## tetragonal zirconium trialuminide, orientation-averaged, single crystal, fully diffuse surfaces, D0₂₃ structure
PBEsol + a Boltzmann size-effect model results
remark: not checked against measurements; its bulk resistivity comes from a calculation that missed its lab check
thin-film resistivity at 295 K and 5 nm thickness: 30.0 uOhm cm
thin-film resistivity at 295 K and 10 nm thickness: 21.0 uOhm cm
thin-film resistivity at 295 K and 20 nm thickness: 15.9 uOhm cm
thin-film resistivity at 295 K and 50 nm thickness: 12.7 uOhm cm

## RhSi [Pnma], free-standing 0.32 nm thick (001) film, 4 atomic layers, both faces Si-terminated and cut 0.93 Å above the next Rh layer, 300 K, current along [010]
DFT-r2SCAN results
remark: not checked against measurements; the relaxation wasn't fully converged; magnetic here, unlike the bulk, perhaps spuriously; functionals differ widely on its moments
ballistic conductance per unit width for a Fermi level shift of -0.2 eV: 3.51 G₀/nm
ballistic conductance per unit width for a Fermi level shift of -0.1 eV: 3.15 G₀/nm
ballistic conductance per unit width for a Fermi level shift of +0.1 eV: 3.24 G₀/nm
ballistic conductance per unit width for a Fermi level shift of +0.2 eV: 3.65 G₀/nm

## the aqueous cleavage of the B-F bond of [B(OH)2F-F]⁻ by water (helped by HF), 3 further explicit waters, etchant at 1 mol/L, dissociative path
LC-ωPBE-D3(BJ)/SMD//B3LYP-D4 results
remark: this method missed its lab check
G(reactant complex) − G(separated reactants) at 25 °C: 19.5 kJ mol⁻¹
Gibbs energy of the first transition state relative to the separated reactants (B-F breaks and H transfer, 25 °C): 70.0 kJ/mol
free-energy change at 25 °C from the separated reactants to the intermediate with the bond broken and the site left vacant: 43.6 kJ mol⁻¹
free energy of the B–O bond-forming/H-transfer transition state TS2 at 25 °C relative to the reactants at infinite separation: 57.5 kJ mol⁻¹
free energy of the product complex with respect to the isolated reactants at 25 °C: 38.2 kJ mol⁻¹

## adlayer of acac on the Al/Co-terminated CoAl(110) surface, 1.6 nm² cell, acac: acetylacetonate
optB88-vdW//rev-vdW-DF2 results
remark: not checked against measurements; at best metastable in rev-vdW-DF2
mean formation energy per adsorbate at 2.5 per nm², referenced to CH4(g), H2O(g) and H2(g): 3.48 eV

## the gas-phase dissociative electron attachment e⁻ + RuCl4 → RuCl3⁻ + Cl
r2SCAN-D4//ωB97X-D3(BJ) results
remark: not checked against measurements; a ground state's spin is unsure
thermochemical threshold at 0 K: -0.76 eV

## MoN [Pnma], H trapped at a vacancy of Mo, H next to 1 N
DFT-r2SCAN results
remark: rough, from a coarse k-mesh
V_rel: -2.6 Å³

## wurtzite AlN co-doped with Ca (16.7% of cation sites) and Zr (16.7% of cation sites), (0001) growth plane, -3% biaxial strain, one quasi-random Al32Ca8Zr8N48 simulation cell, free of domain walls
r2SCAN+rVV10 results
remark: not checked against measurements
elastic stiffness constant C11: 279 GPa
elastic stiffness constant C12: 141 GPa
elastic stiffness constant C13: 125 GPa
elastic stiffness constant C33: 284 GPa
elastic stiffness constant C44: 58 GPa

## amorphous In-Ga-Zn oxide (In:Ga:Zn = 10:1:1), In atom (bonded to 5 O; 3.39 Å from the defect) at interstitial H (charge +1; as a hydroxyl; nearest metals In at 2.5 Å, In at 2.7 Å, Ga at 2.7 Å, In at 2.8 Å and In at 2.9 Å)
LAK on r2SCAN geometries results
remark: such values missed their lab check, which had only other elements; a learned potential made the glass; includes a lasting rearrangement of the glass
C_Q(¹¹⁵In): 185 MHz